DFT results

adsorbate-free W (110) facet, Ru atom (bonded to 8 C, and to W of the surface) of intact adsorbed RuCpEt(CO)2, 0.88 nm⁻² coverage; r2SCAN ΔSCF on r2SCAN+rVV10 geometries (remark: not checked against measurements; less sure for a transition metal in a compound); core-level Ru 3d5/2 binding-energy shift (relative to Ru bonded to 8 C in gaseous RuCpEt(CO)2, after adding the adsorbate-free surface's work function): -1.76 eV; initial-state part of the Ru 3d5/2 shift (relative to Ru bonded to 8 C in gaseous RuCpEt(CO)2, after adding the adsorbate-free surface's work function): 1.06 eV; final-state (screening) part of the Ru 3d5/2 shift (relative to Ru bonded to 8 C in gaseous RuCpEt(CO)2, after adding the adsorbate-free surface's work function): -2.82 eV
Si$_{0.5}$Ge$_{0.5}$(100) slab with one Si-bound OH and one Ge-bound H per dimer, alternating between the two sides of the row, Ru atom (in O3Ru; bonded to 3 O, and to Ge of the surface) of reacted RuO4 (split into O2Ru (on Ge and Si), O (on Si) and O (on Ge and Si)), 0.82 nm⁻² coverage; r2SCAN ΔSCF on r2SCAN+rVV10 geometries (remark: not checked against measurements; one random arrangement of the alloy; other products may be lower; less sure, as electrons probably drifted into a level that the hole pulls down; less sure for a transition metal in a compound); core-level Ru 3d5/2 binding-energy shift (relative to Ru bonded to 4 O in gaseous RuO4): -9.81 eV; final-state (screening) part of the Ru 3d5/2 shift (relative to Ru bonded to 4 O in gaseous RuO4): -3.33 eV
CoSi$_{2}$(111) (bare, Si-Co-Si termination), Ru atom (in O3Ru; bonded to 3 O, and to Si and 2 Co of the surface) of reacted RuO4 (split into O3Ru (on Co and Si) and O (on Co and Si)), 0.91 nm⁻² coverage; PBEsol ΔSCF on r2SCAN+rVV10 geometries (remark: not checked against measurements; other products may be lower; less sure for a transition metal in a compound); core-level Ru 3d5/2 binding-energy shift (relative to Ru bonded to 4 O in gaseous RuO4, after adding the adsorbate-free surface's work function): -9.73 eV
adsorbate-free Cu (100) facet, Ru atom (bonded to H and 6 C, and to 4 Cu of the surface) of intact adsorbed Ru(EtCp)2, 0.99 nm⁻² coverage; PBEsol ΔSCF on r2SCAN+rVV10 geometries (remark: not checked against measurements; partly dissociated, with a bond stretched by over 18%; less sure for a transition metal in a compound); core-level Ru 3d5/2 binding-energy shift (relative to Ru bonded to 10 C in gaseous Ru(EtCp)2, after adding the adsorbate-free surface's work function): -1.14 eV